## AlC2CrTi4 (space group P-6m2, no. 187)
HISS results
calculated band gap: 0.0 eV

## MgO4Se(100) surface (space group I-4, no. 82), 10.8 Å thick
HSE06 results
calculated band gap: 5.4 eV

## BiCa2O6Sc(010) surface (space group P21/c, no. 14), 11.5 Å thick
HSE06 results
calculated band gap: 2.9 eV

## RbCeSe2 (space group R-3m)
HSE06 results
calculated band gap: 2.8 eV

## Co4P2Zr(001) surface (space group P42/mnm, no. 136), 7.0 Å thick
PBEsol+DMFT results
calculated band gap: 0.0 eV

## L12 Pt3V
SCAN+rVV10 results
calculated band gap: 0.0 eV

## BiSb2GaSe6 (space group Cm)
HSE06 results
calculated band gap: 0.8 eV

## Cd4Se2Te3Zn (space group Cm, no. 8)
GLLB-SC results
calculated band gap: 0.9 eV

## C4Hf4MoN2Nb (space group C2, no. 5)
PBEsol results
calculated band gap: 0.0 eV

## As2Se3 (space group P-3m1, no. 164)
r2SCAN+D3(BJ) results
calculated band gap: 0.7 eV
experimental value: As2Se3 (amorphous): optical gap = 1.76 eV (298 K, Tauc gap)

## AgAlGa2La(100) surface (space group I-4m2, no. 119), 6.4 Å thick
r2SCAN results
calculated band gap: 0.0 eV

## Ag2RaS4Sn(010) surface (space group I222, no. 23), 10.8 Å thick
HSE12s results
calculated band gap: 2.4 eV

## Be2P4SiSn(100) surface (space group I-4, no. 82), 5.2 Å thick
GW (G0W0 from r2SCAN) results
calculated band gap: 1.1 eV

## Co3Fe3Ni(110) surface (space group I4mm, no. 107), 6.9 Å thick
r2SCAN+rVV10 results
calculated band gap: 0.0 eV

## CaLa2Zn (space group P4mm), (110) surface, 5.2 Å film
HSE06 results
calculated band gap: 0.0 eV

## ClCoF (space group P21/m, no. 11), two-dimensional structure, number of layers: 2
HSE06 results
calculated band gap: 4.4 eV

## Hg3MgTe5Zn(11-20) surface (space group R3m, no. 160), 6.8 Å thick
HSE06 results
calculated band gap: 1.8 eV

## SrMg5Te2Se4 (space group C2)
HSE06 results
calculated band gap: 2.1 eV

## NiO3Se(100) surface (space group Pnma, no. 62), 11.7 Å thick
HISS results
remark: not the ground state
calculated band gap: 4.5 eV

## CaZrO3 (space group Cmcm), (010) surface, 5.2 Å film
HSE06 results
calculated band gap: 2.8 eV

## InMgPt2(100) surface (space group I4/mmm, no. 139), 6.2 Å thick
HISS results
calculated band gap: 0.0 eV

## GePd5(110) surface (space group C2/m, no. 12), 13.3 Å thick
HISS results
calculated band gap: 0.0 eV

## Co3Cu, slab cut parallel to the (11-20) plane, ≈7-Å-thick layer, film plane {110} in the underlying cubic frame, outermost Cu exchanged for Pd
HSE06 results
calculated band gap: 0.0 eV

## AgBiSn(100) surface (space group I4mm, no. 107), 6.7 Å thick
HSE06 results
calculated band gap: 0.0 eV

## CNb2Ti(10-10) surface (space group P63/mmc, no. 194), 10.6 Å thick
HSE06 results
calculated band gap: 0.0 eV

## Ba3CaO4 (space group Pm-3m)
PBEsol results
calculated band gap: 1.9 eV

## Ir3Sc2Zn (space group P-3m1, no. 164)
HSE06 results
calculated band gap: 0.0 eV

## LaY4 (space group R-3m, no. 166)
TASK results
calculated band gap: 0.0 eV

## S3Sb2 (space group P-1, no. 2), two-dimensional structure, number of layers: 2
HSE12s results
calculated band gap: 2.9 eV
experimental value: bulk S3Sb2 (orthorhombic, Pnma): band gap = 1.7 eV (300 K)

## CaO6Ru2 (space group P-31m, no. 162)
PBEsol+DMFT results
calculated band gap: 0.0 eV

## Ca12EuSr (space group R-3, no. 148)
HSE06 results
calculated band gap: 0.0 eV

## CaMgO2 (space group Pmmn, no. 59)
r2SCAN results
calculated band gap: 5.1 eV